Computed values

trigonal Ge2 Se1 Sn1 Te2 [P3m1] by DFT-PBEsol → unit-cell parameter a 4.173 angstrom, lattice constant c 10.45 angstrom, ρ 6.304 g/cm3, average distance from each atom to its closest neighbor 2.841 angstrom, minimum interatomic distance 2.838 angstrom
Cd2Zn4S3Te3 [Cm], neutral Cd vacancy (next to 2 S and 2 Te), 36-atom cell by DFT-r2SCAN → average outward relaxation of the first-neighbor shell around the defect -0.372 angstrom, greatest distance moved by any host atom 0.984 angstrom
orthorhombic Al4 Au1 Cu1 [Cmme], (110)-oriented surface, 11.0 Å thick film by DFT-r2SCAN (remark: doubtful: it includes the strain energy of another functional's geometry) → surface formation energy 0.92 J m-2
hexagonal dipalladium silicide (Pd<sub>2</sub>Si) [P-62m], (10-10)-oriented surface, 16.7 Å thick film by PET-OMat-S (machine-learned potential) → surface formation energy 1.36 J m-2